formula  symmetry  method  result
Al8 Co2 Pt1 Rh4 Ru1  P2/m, No. 10  r²SCAN  crystallographic density Dx 8.392 g/cm³; average nearest-neighbour interatomic distance 2.507 angstrom; lattice constant a 7.227 angstrom; b-axis length 4.176 angstrom; cell length c 7.241 angstrom; conventional-cell β 109.4 deg
ordered Ca4Mg0.5Zn2.5  Amm2, No. 38  r²SCAN  crystallographic density Dx 2.800 g/cm³; average nearest-neighbour interatomic distance 3.065 angstrom; lattice constant a 5.163 angstrom; b-axis length 5.167 angstrom; cell length c 29.87 angstrom; average bond length from Mg to its 12 closest atoms 3.239 angstrom
Ga2 Nb1 O8 Ta1  P2, No. 3  HSE  crystallographic density Dx 7.069 g/cm³; average nearest-neighbour interatomic distance 1.921 angstrom; average bond length from Ta to its 6 closest atoms 1.994 angstrom; average bond length from Nb to its 6 closest atoms 1.994 angstrom
Ag4 Al1 Au4  Cm, No. 8  r²SCAN  crystallographic density Dx 13.45 g/cm³; average nearest-neighbour interatomic distance 2.801 angstrom; lattice constant a 12.14 angstrom; b-axis length 4.146 angstrom; cell length c 8.616 angstrom; conventional-cell β 134.8 deg
Co1 Fe5 Rh2  I4/mmm, No. 139  GGA-PBEsol  crystallographic density Dx 9.297 g/cm³; average nearest-neighbour interatomic distance 2.508 angstrom; lattice constant a 5.783 angstrom; cell length c 5.810 angstrom; average bond length from Rh to its 8 closest atoms 2.508 angstrom; average bond length from Co to its 8 closest atoms 2.508 angstrom
Be4Zn3CdS2Te6  Fmm2  HSE  crystallographic density Dx 5.106 g/cm³; average nearest-neighbour interatomic distance 2.445 angstrom; lattice constant a 8.074 angstrom; b-axis length 8.138 angstrom; cell length c 23.25 angstrom; average bond length from Cd to its 4 closest atoms 2.752 angstrom
ZnHg2Se2Te  P1  r²SCAN  crystallographic density Dx 7.163 g/cm³; average nearest-neighbour interatomic distance 2.563 angstrom; lattice constant a 7.131 angstrom; b-axis length 7.498 angstrom; cell length c 7.518 angstrom; average bond length from Hg to its 4 closest atoms 2.737 angstrom
Ba4 H4 Se1 Te1  Cmmm, No. 65  HSE  crystallographic density Dx 4.928 g/cm³; average nearest-neighbour interatomic distance 2.838 angstrom; lattice constant a 6.067 angstrom; b-axis length 13.91 angstrom; cell length c 6.070 angstrom; average bond length from Te to its 20 closest atoms 3.929 angstrom
As4 S7 Sn1  Cm, No. 8  GGA-PBEsol  crystallographic density Dx 4.108 g/cm³; average nearest-neighbour interatomic distance 2.417 angstrom; lattice constant a 13.22 angstrom; b-axis length 3.624 angstrom; cell length c 11.36 angstrom; conventional-cell β 107.2 deg
Al2 Ir1 Rh3 W2  I4mm, No. 107  r²SCAN  crystallographic density Dx 13.72 g/cm³; average nearest-neighbour interatomic distance 2.604 angstrom; lattice constant a 3.998 angstrom; cell length c 13.97 angstrom; average bond length from Rh to its 12 closest atoms 2.713 angstrom; average bond length from Ir to its 12 closest atoms 2.714 angstrom
Ir1 Rh3 V12  Fm-3, No. 202  r²SCAN  crystallographic density Dx 8.591 g/cm³; average nearest-neighbour interatomic distance 2.447 angstrom; lattice constant a 9.509 angstrom; average bond length from Ir to its 12 closest atoms 2.656 angstrom; average bond length from Rh to its 12 closest atoms 2.659 angstrom
Hf1 Ir1 W3 Zr1  R3m, No. 160  r²SCAN  crystallographic density Dx 15.72 g/cm³; average nearest-neighbour interatomic distance 2.792 angstrom; lattice constant a 5.257 angstrom; cell length c 13.42 angstrom; average bond length from W to its 6 closest atoms 2.653 angstrom; average bond length from Ir to its 6 closest atoms 2.703 angstrom